First-principles data

Calculations on In-site Ga (Ga_In) in ZB indium monoarsenide (zero net charge) with PBEsol (partly with r²SCAN force constants) + T-matrix (remark: not checked against measurements; the host's gap nearly or wholly closes in this functional) yield a lowest resonance frequency in phonon scattering from the phase shifts, including broad resonances of 2.2 THz.
Calculations on Mg on Zn's site in wurtzite ZnO (P63mc) (neutral) with r²SCAN + T-matrix (remark: not checked against measurements) yield a lowest resonance frequency in phonon scattering from the phase shifts, including broad resonances of 5.4 THz.
Calculations on B-site Sb (Sb_B) in cubic boron monophosphide (zero net charge) with r²SCAN + T-matrix (remark: not checked against measurements; rough, as its electronic state depends on the k-points) yield a lowest resonance frequency in phonon scattering from the phase shifts, including broad resonances of 2.4 THz.
Calculations on the O vacancy in IGZO (R3m) (ordered structure, O site coordinated by 3 Ga and 1 Zn, neutral charge state) with HSE06 (partly with r²SCAN force constants) + T-matrix (remark: not checked against measurements; the real, disordered material conducts heat much less well; a lower structure may have been missed; this charge state may not be the stable one) yield a lowest resonance frequency in phonon scattering from the phase shifts, including broad resonances of 3.5 THz.
Calculations on C-site Sn (Sn_C) in zinc-blende carborundum (+3 charge state with 3 unpaired e⁻) with HSE06 (partly with r²SCAN force constants) + T-matrix (remark: not checked against measurements; the defect's scattering is probably a little low; a charged defect's resonance can depend on the cell's size; leaves out scattering by the defect's spin or reorientation; from a small supercell, whose images affect the defect strongly) yield a lowest resonance frequency in phonon scattering from the phase shifts, including broad resonances of 3.1 THz.
With PBEsol (partly with r²SCAN force constants) + T-matrix, we obtain for Na at a substitutional site (Na_C) in diamond (carbon) (charge-neutral, N↑ − N↓ = 3) (remark: not checked against measurements; leaves out scattering by the defect's spin or reorientation; from a small supercell, whose images affect the defect strongly; rough, as a distortion around the defect is nearly unstable) a lowest resonance frequency in phonon scattering from the phase shifts, including broad resonances of 3.4 THz.
With PBEsol (partly with r²SCAN force constants) + T-matrix, we obtain for K on Ga's site in beta-Ga2O3 (C2/m) (octahedral Ga site, charge -2) (remark: not checked against measurements; the defect's scattering is probably a little low; a charged defect's resonance can depend on the cell's size) a lowest resonance frequency in phonon scattering from the phase shifts, including broad resonances of 2.6 THz.
With r²SCAN + T-matrix, we obtain for O-site Cl (Cl_O) in magnesium monoxide (Fm-3m) (charge state +1) (remark: not checked against measurements; the defect's scattering is probably a little low; a charged defect's resonance can depend on the cell's size) a lowest resonance frequency in phonon scattering from the phase shifts, including broad resonances of 7.2 THz.
Calculations on As in an interstitial position (As_i) in monoclinic hafnium dioxide (P2_1/c) (charge state +3) with r²SCAN + T-matrix (remark: not checked against measurements; the defect's scattering is probably a little low; a charged defect's resonance can depend on the cell's size; the host's anharmonic force constants fit less well than usual) yield a lowest resonance frequency in phonon scattering from the phase shifts, including broad resonances of 3.0 THz.
Calculations on La on B's site in BN (F-43m) (neutral) with r²SCAN + T-matrix (remark: not checked against measurements) yield a lowest resonance frequency in phonon scattering from the phase shifts, including broad resonances of 4.6 THz.
Calculations on Si-site Mg (Mg_Si) in zinc-blende GeSi (ordered supercell, q = 0, 2 unpaired spins) with HSE06 (partly with r²SCAN force constants) + T-matrix (remark: not checked against measurements; leaves out scattering by the defect's spin or reorientation; the change in the bonds probably reaches beyond the atoms calculated; rough, as its electronic state depends on the k-points; the real, disordered material conducts heat much less well) yield a lowest resonance frequency in phonon scattering from the phase shifts, including broad resonances of 2.0 THz.
Calculations on Ni in an interstitial position (Ni_i) in cubic indium monophosphide (F-43m) (zero net charge) with HSE06 (partly with r²SCAN force constants) + T-matrix (remark: not checked against measurements; rough, as an atom is too loosely held to be harmonic) yield a lowest resonance frequency in phonon scattering from the phase shifts, including broad resonances of 1.3 THz.
Calculations on the O vacancy in baddeleyite (zirconium oxide) (O site with CN = 3, net defect charge +2 e) with PBEsol (partly with r²SCAN force constants) + T-matrix (remark: not checked against measurements; the defect's scattering is probably a little low; a charged defect's resonance can depend on the cell's size; the host's anharmonic force constants fit less well than usual; a lower structure may have been missed; this charge state may not be the stable one) yield a lowest resonance frequency in phonon scattering from the phase shifts, including broad resonances of 7.4 THz.
With HSE06 (partly with r²SCAN force constants) + T-matrix, we obtain for interstitial Zn in β-Si3N4 (P63/m) (charge +2) (remark: not checked against measurements; the defect's scattering is probably a little low; a charged defect's resonance can depend on the cell's size; this method makes the pure crystal's conductivity far too high; rough, as an atom is too loosely held to be harmonic) a lowest resonance frequency in phonon scattering from the phase shifts, including broad resonances of 1.2 THz.
With r²SCAN + T-matrix, we obtain for Be-site Cr (Cr_Be) in alpha-beryllium monoxide (-1 charge state with 5 unpaired e⁻) (remark: not checked against measurements; the defect's scattering is probably a little low; a charged defect's resonance can depend on the cell's size; leaves out scattering by the defect's spin or reorientation) a lowest resonance frequency in phonon scattering from the phase shifts, including broad resonances of 3.9 THz.
With r²SCAN + T-matrix, we obtain for Ga-site Ni (Ni_Ga) in zinc-blende gallium monoarsenide (F-43m) (-1 charge state with 2 unpaired e⁻) (remark: not checked against measurements; the defect's scattering is probably a little low; a charged defect's resonance can depend on the cell's size; leaves out scattering by the defect's spin or reorientation) a lowest resonance frequency in phonon scattering from the phase shifts, including broad resonances of 1.5 THz.